DFT results

r2SCAN+rVV10 run on t-ZrO2 (space group P42/nmc) with 6.25% Mo on the cation sublattice and 3.12% compensating cation vacancies per cation site, stress-free, one quasi-random Zr29Mo2O64 cell (remark: the tetragonal cell is distorted, and is tetragonal only on average) finished: density = 5.937 g/cm³, effective polar phonon frequency = 234 cm-1
r2SCAN+rVV10 run on In_5 cluster on Si(111):H with each top-layer Si atom bonded to one H, lowest heaped or upright form finished: shortest In-In distance within the cluster = 2.83 Å, shortest distance to a surface H atom = 2.27 Å, net Bader charge on the cluster = 0.33 e, net Hirshfeld spin moment on the cluster = 0.9 μB, adhesion energy against the free cluster frozen in this shape (positive if bound) = 0.89 eV
scalar-relativistic CCSD(T) run on isolated K⁰–Nb⁰ atom pair, lowest electronic state found, relative to the separate atoms (remark: not checked against measurements) finished: interaction energy (0.8 Å apart) = 318.6 eV, interaction energy (0.9 Å apart) = 200.2 eV, interaction energy (1 Å apart) = 129.7 eV, interaction energy (1.1 Å apart) = 86.73 eV, interaction energy (1.2 Å apart) = 58.21 eV, interaction energy (1.3 Å apart) = 39.48 eV
ωB97M-V//r2SCAN+rVV10 run on amorphous MoO3 with an OH density of 4.1 nm⁻², as a model of native Mo oxide, reaction O-H* + RuO4 → O* and (RuO4·H)*, 1.46 nm² cell (remark: r2SCAN+rVV10 missed its lab check on barriers; a lower path may exist; one patch of a glass that a learned potential made) finished: activation barrier (from the adsorbed state) = 1.25 eV, transition-state energy (relative to the separated reactants) = 0.72 eV
r²SCAN run on O interstitial in amorphous Ga-Zn-O (Ga:Zn = 2:1), at a site where it rests at charge 0 as a peroxide ion, with O bonded to Ga at 1.89 Å, Ga at 2.00 Å, Zn at 2.45 Å, and O bonded to Zn at 1.97 Å, Ga at 2.07 Å (remark: a learned potential made the glass; not checked against measurements, and a related check on crystals missed; one site in one model) finished: transition level above valence band (0/-2) = 0.85 eV
scalar-relativistic r2SCAN run on isolated F⁰–Cl⁰ atom pair, lowest electronic state found, positive if the Cl end is positive finished: dipole moment (0.35 Å apart) = 1.01 D, dipole moment (0.4 Å apart) = 1.44 D, dipole moment (0.45 Å apart) = -0.25 D, dipole moment (0.5 Å apart) = -2.32 D, dipole moment (0.6 Å apart) = -4.22 D, dipole moment (0.7 Å apart) = -4.60 D
ωB97M-V//ωB97X-D3(BJ) run on the gas-phase dissociation ZnPh⁺ → Zn + Ph⁺ (remark: not checked against measurements) finished: dissociation energy at 0 K = 2.01 eV
PBEsol (partly with r2SCAN force constants) + T-matrix and Boltzmann transport run on zinc-blende indium(III) phosphide (F-43m), Zr on the In site, charge +1, no free-carrier scattering, 1e20 defects/cm³, 300 K, relaxation-time approximation (remark: the same calculation in r2SCAN missed its lab check on dopants that give free carriers; the defect's scattering is probably a little low) finished: phonon frequency (below which 50% of the heat is carried) = 1.2 THz, phonon mean free path (below which 50% of the heat is carried) = 280 nm